Computed values

* pyridine adsorbed on hydroxylated monoclinic ZrO2(-111), with 4.5 bridging OH per nm², coverage 0.75 per nm², intact: rev-vdW-DF2//r²SCAN+rVV10 (remark: not checked against measurements) electronic adsorption energy ΔE_ads, exothermic negative -1.05 eV
* ZnMe2 adsorbed on bare wurtzite ZnO(10-10), molecular adsorption, coverage 0.75 nm⁻²: r²SCAN+rVV10 (remark: not checked against measurements; at best metastable, as a reacted form is lower in r2SCAN+rVV10) electronic adsorption energy ΔE_ads, exothermic negative -1.41 eV
* MoO2Cl2 adsorbed on monolayer WSe2 (freestanding), molecular adsorption, coverage 0.66 nm⁻²: rev-vdW-DF2//r²SCAN+rVV10 (remark: not checked against measurements) electronic adsorption energy ΔE_ads, exothermic negative -0.37 eV
* pyrrole adsorbed on bare Ir(111), coverage 0.98 per nm², intact: vdW-DF2 (remark: the same calculation in r2SCAN+rVV10 missed its lab check) electronic adsorption energy ΔE_ads, exothermic negative -0.38 eV
* cyclo-C(CH3)CH2CH2CH2CH adsorbed on Ru(0001): optB88-vdW//rev-vdW-DF2 (remark: the same calculation in rev-vdW-DF2 missed its lab check) adsorbate binding energy (negative = attractive) -1.40 eV, formation energy ΔEf with respect to gaseous CH4 and H2 3.85 eV
* BuPO3H2 adsorbed on amorphous Si2N2O with 1.7 NH2, 3.4 OH and 3.4 NH per nm², molecular adsorption, coverage 0.85 nm⁻²: rev-vdW-DF2//r²SCAN+rVV10 (remark: not checked against measurements; one small patch, and a learned potential made the glass; the surface is metastable, as it has a lower form) electronic adsorption energy ΔE_ads, exothermic negative -1.49 eV
* HfCp(NMe2)3 adsorbed on a free monolayer of MoS2, coverage 0.72 per nm², intact: HSE06-D3//r²SCAN+rVV10 (remark: not checked against measurements) electronic adsorption energy ΔE_ads, exothermic negative -1.07 eV
* adsorbed Si2Cl6 on Si-terminated CoSi2(111) carrying 2.7 pre-adsorbed Co per nm², 1.12 nm² of surface per periodic cell: RPBE//rev-vdW-DF2 (remark: the same calculation in rev-vdW-DF2 missed its lab check on clean surfaces) adsorbate binding energy (negative = attractive) 0.39 eV
* SiH4 on Cl-terminated Si(111), all top-layer Si dangling bonds capped by Cl, molecular adsorption, coverage 0.87 nm⁻²: HSE06-D3//r²SCAN+rVV10 (remark: not checked against measurements) electronic adsorption energy ΔE_ads, exothermic negative -0.18 eV
* SiH2(NMe2)2 adsorbed on amorphous HfO2 with 6.7 OH per nm², molecular adsorption, coverage 0.84 nm⁻²: r²SCAN+rVV10 (remark: not checked against measurements; one small patch, and a learned potential made the glass) electronic adsorption energy ΔE_ads, exothermic negative -1.14 eV
* SiO/Al3Sc(111) with mixed Al/Sc termination: RPBE//rev-vdW-DF2 (remark: the same calculation in rev-vdW-DF2 missed its lab check) adsorbate binding energy (negative = attractive) -2.00 eV, ΔEf (vs. H2O(g), SiH4(g), H2(g)) -0.64 eV
* atomic Cl adsorbed on bare Ni(111), coverage 1.20 per nm²: vdW-DF2 (remark: the same calculation in r2SCAN+rVV10 missed its lab check) electronic adsorption energy ΔE_ads, exothermic negative -3.09 eV, adsorption energy relative to ½ Cl2 -1.95 eV